Calculated properties

N_O defect near the interface between amorphous Al<sub>2</sub>O<sub>3</sub> and the amorphous InGa<sub>3</sub>Zn<sub>2</sub>O<sub>8</sub> beneath it, 5.2 Å from interface 1 in a-Al<sub>2</sub>O<sub>3</sub>, coordinated by 4 Al
functional: hybrid DFT (HSE06)
remark: one site in one model; shallow levels aren't counted; includes a wider rearrangement of the stack; a more oxidized form may be more stable
stable charge with the Fermi level at the VBM of amorphous InGa3Zn2O8: 5 e
stable charge with the Fermi level at the CBM of amorphous InGa3Zn2O8: -1 e